Computed values

A neutral Sr vacancy in Sr2Rh4BiSb3 in C222 (30-atom cell, from the pure elements) was studied in PBEsol, where its ΔEf equals 3.59 eV.
monoclinic Co3AlSi5(110) in C2/c (9.7 Å film) was studied in PBEsol, where its density of states N(E) averaged over approximately EF ± 0.2 eV equals 0.597 states/eV per atom.
Within rev-vdW-DF2, a thin (100)-oriented layer of Hf2TaSi2 (about 14 Å thick (on the ordered crystal's own axes), with Nb for the outermost Hf) is found to have a density of states N(E) averaged over approximately EF ± 0.2 eV of 0.745 states/eV per atom.
orthorhombic In2S3(010) in Fddd (8.0 Å film) was studied in HSE06 (remark: doubtful: this method may have relaxed the cell to another structure than the given one), where its ionisation energy equals 6.70 eV.
Within HISS, cubic Pt7Cu in Fm-3m is found to have a density of states N(E) averaged over approximately EF ± 0.4 eV of 0.762 states/eV per atom.
Within HSE06, monoclinic Cu2InAlS2Se2(100) in C2 (11.0 Å film) is found to have a calculated energy gap of 1.93 eV.
Within HSE06, a Co dopant on a Mn site (Co_Mn) in cubic CrMn2Si in Fm-3m (1 in 16) is found to have a substitution energy of -1.03 eV.
orthorhombic MgCdZnTe3(010) in Imm2 (8.9 Å film) was studied in LDA, where its E_vac − E_CBM equals 3.75 eV.
hexagonal Sc3IrGa5 in P-62m was studied in PET-MAD-S 1.6 (machine-learned potential), where its Hill-averaged shear modulus GH equals 65.53 GPa, its E_VRH equals 160.6 GPa, its elastic stiffness c11 equals 167.8 GPa, its elastic stiffness c12 equals 42.75 GPa, its elastic stiffness c13 equals 67.94 GPa and its elastic stiffness c33 equals 190.8 GPa.
Ga12Te3Se3S4 in P2/m was studied in PBEsol, where its enthalpy of formation equals -0.33 eV/atom.
Within HSE06, tetragonal Y2GaSi2 in P4/mbm is found to have a density of states N(E) averaged over approximately EF ± 0.4 eV of 0.295 states/eV per atom.
Within LDA, Pb substituting for In in InGa7Se6S2 in P3m1 (1 in 4) (remark: doubtful: the moment doesn't fit the electron count, so bands are partly filled on this k-mesh) is found to have a total spin magnetic moment of the cell of 0.578 μ_B and a maximum site-projected spin moment of 0.092 μ_B.
Within HSE06, a Sn dopant on a Ge site (Sn_Ge) (7-fold site) in orthorhombic Pt3Ge2 in Cmcm (1 in 12) (remark: doubtful: it includes the strain energy of another functional's geometry) is found to have a substitution energy of 0.15 eV.
Within r²SCAN, neutral interstitial Ar (Ar_i) in rhombohedral Sc8CS4 in R-3m (26-atom cell) is found to have a largest displacement of a host atom of 0.214 Å.
tetragonal ordered Cd0.2Zn0.8O(100) in I-4 (14.7 Å film) was studied in HSE03, where its ionisation energy equals 6.62 eV.
A neutral Ti vacancy (site 1 of 2) in Ti4SnBiN2 in P-6m2 (32-atom cell) was studied in r2SCAN+rVV10, where its density of states N(E) averaged over approximately EF ± 0.4 eV equals 0.598 states/eV per atom.